Calculated properties

1. amorphous Si3N4 network, reaction Si-N + H2S → Si-SH + H-N of one molecule with one Si-N bond, single typical site: bond length 1.81 Å, Si under attack with 4 N neighbors, departing N with 3 Si neighbors and angles to the bond of 114° and 125°: r2SCAN+rVV10 (remark: barely checked against measurements; a learned potential made the glass; other bonds change too; probably about 0.2 eV too low, to judge by coupled cluster on molecules; the highest of 2 saddles; a higher saddle may lie on the way) E_TS (vs. free gas + empty glass) 4.89 eV
2. clean W(110), reaction MoCl5 → MoCl4* + Cl* at a full inhibitor layer of 1,3-dimethylimidazol-2-ylidene (bound by IMe → C5H7N2* + ½ H2; 3.4 per nm²), less one molecule per cell,, 1.48 nm² surface unit cell: r2SCAN+rVV10 (remark: not checked against measurements; an unconfirmed saddle) E_TS − E(separated reactants) -5.42 eV, inhibitor-induced shift in transition-state energy (inhibited minus uninhibited surface, each at its best site) 1.34 eV
3. OH-terminated amorphous Ta2O5 (4.7 OH nm⁻²), reaction Ru(tmm)(CO)3 → Ru(tmm)(CO)2* + CO (Ru(tmm)(CO)3 = tricarbonyl(trimethylenemethane)ruthenium) at a full inhibitor layer of acetylacetone (enol) (bound by Hacac + OH* → C5H7O2* + H2O; 3.1 per nm²), 1.27 nm² surface unit cell: ωB97M-V//r2SCAN+rVV10 (remark: not checked against measurements; an unconfirmed saddle; one patch of a glass that a learned potential made; the slab has a lower form) E_TS − E(separated reactants) 1.06 eV, reaction barrier from the adsorbed state 1.83 eV, inhibitor-induced shift in transition-state energy (inhibited minus uninhibited surface, each at its best site) 0.42 eV
4. Si(100)-2×1 fully covered by H–Si–Si–OH dimers with the same orientation along the row, reaction O-H* + MoO2Cl2 → O-MoO2Cl* + HCl at a full inhibitor layer of (dimethylamino)trimethylsilane (bound by SiMe3(NMe2) + H* → SiC3H9* + C2H7N; 3.4 per nm²), less one molecule per cell,, 1.18 nm² surface unit cell: rev-vdW-DF2//r2SCAN+rVV10 (remark: not checked against measurements; an unconfirmed saddle) E_TS − E(separated reactants) 0.17 eV, reaction barrier from the adsorbed state 0.83 eV, inhibitor-induced shift in transition-state energy (inhibited minus uninhibited surface, each at its best site) 0.31 eV
5. clean Ru(0001), reaction Hf(OtBu)4 → C16H35HfO4* + H* (by C-H scission; Hf(OtBu)4 = tetrakis(tert-butoxo)hafnium) at a full inhibitor layer of butanal (bound by butanal → C4H7O* + ½ H2; 3.8 per nm²), 1.57 nm² surface unit cell: r2SCAN+rVV10 (remark: not checked against measurements; the inhibitors move aside, over an unknown barrier) E_TS − E(separated reactants) 0.80 eV, reaction barrier from the adsorbed state 1.91 eV, inhibitor-induced shift in transition-state energy (inhibited minus uninhibited surface, each at its best site) 3.12 eV, reaction energy from the separated reactants to the adsorbed products 0.72 eV
6. amorphous Al2O3 with 7.2 OH per nm², reaction O-[C4H12NSi]* + Hf(NMe2)4 → O-Hf(NMe2)3* + [C4H12NSi]NMe2 (Hf(NMe2)4 = tetrakis(dimethylamido)hafnium) at a full inhibitor layer of bis(dimethylamino)dimethylsilane (bound by SiMe2(NMe2)2 + H* → SiC4H12N* + C2H7N; 1.8 per nm²), less one molecule per cell,, 1.11 nm² cell: ωB97M-V//r2SCAN+rVV10 (remark: not checked against measurements; from a constrained structure, not a true saddle; one patch of a glass that a learned potential made; the slab has a lower form) E_TS − E(separated reactants) -0.19 eV
7. bare (100) face of TiN, reaction RuO4 → RuO3* + O* at a full inhibitor layer of HCOOH (bound by HCOOH → CHO2* + ½ H2; 5.6 per nm²), 1.78 nm² surface unit cell: optB88-vdW//r2SCAN+rVV10 (remark: not checked against measurements; its electronic state is in doubt) E_TS − E(separated reactants) -0.10 eV, inhibitor-induced shift in transition-state energy (inhibited minus uninhibited surface, each at its best site) 5.97 eV
8. OH-terminated amorphous SiO2 (4.1 OH nm⁻²), reaction [C2H3O2]* + Ru(acac)2(CO)2 → [C2H3O2]Ru(acac)2(CO)* + CO (Ru(acac)2(CO)2 = bis(acetylacetonato)dicarbonylruthenium) at a full inhibitor layer of acetic acid (bound by AcOH + OH* → C2H3O2* + H2O; 3.4 per nm²), less one molecule per cell,, 1.45 nm² surface unit cell: r2SCAN+rVV10 (remark: not checked against measurements; an unconfirmed saddle; one patch of a glass that a learned potential made; the slab has a lower form) E_TS − E(separated reactants) 1.61 eV, reaction barrier from the adsorbed state 2.60 eV
9. OH-terminated amorphous HfO2 (6.7 OH nm⁻²), reaction O-H* + HfCp(NMe2)3 → O-Hf(C5H5)(NMe2)2* + HNMe2 (HfCp(NMe2)3 = (cyclopentadienyl)tris(dimethylamido)hafnium) at a full inhibitor layer of butanethiol (bound by BuSH + OH* → C4H9S* + H2O; 3.3 per nm²), 1.19 nm² surface unit cell: optB88-vdW//r2SCAN+rVV10 (remark: not checked against measurements; one patch of a glass that a learned potential made) E_TS − E(separated reactants) 0.40 eV, reaction barrier from the adsorbed state 1.48 eV, inhibitor-induced shift in transition-state energy (inhibited minus uninhibited surface, each at its best site) 2.13 eV, reaction energy from the separated reactants to the adsorbed products -0.19 eV, ΔE, separated reactants → separated products -0.10 eV
10. clean Mo(110), reaction MoOCl4 → MoOCl3* + Cl* at a full inhibitor layer of butanethiol (bound by BuSH → C4H9S* + ½ H2; 5.9 per nm²), less one molecule per cell,, 1.54 nm² surface unit cell: optB88-vdW//r2SCAN+rVV10 (remark: not checked against measurements; an unconfirmed saddle; the inhibitors move aside, over an unknown barrier) E_TS − E(separated reactants) -4.41 eV
11. bare Cu(111), reaction CH3O3S* + H2O → MeSO3H + OH* at a full inhibitor layer of methanesulfonic acid (bound by MeSO3H → CH3SO3* + ½ H2; 5.4 per nm²), 1.48 nm² cell: RPBE//r2SCAN+rVV10 (remark: r2SCAN+rVV10 missed its lab check on layers' densities and losses; other bonds change too) E_TS − E(separated reactants) 0.62 eV, reaction energy from the separated reactants to the adsorbed products 0.25 eV, ΔE, separated reactants → separated products -0.30 eV, energy of desorption of the volatile product -0.54 eV
12. a-SiOCN containing 11 at.% H (Si40O40N18C10H14 cell), reaction Si-O + H2O → Si-OH + H-O of one molecule with one Si-O bond, mean value for 3 representative bonds: r2SCAN+rVV10 (remark: barely checked against measurements; the glass is a bond-switching model; probably about 0.2 eV too low, to judge by coupled cluster on molecules; at some sites the attacked bond doesn't fully break) E_TS (vs. free gas + empty glass) 1.45 eV, barrier height from the molecule's lowest-energy configuration adjacent to the bond 2.11 eV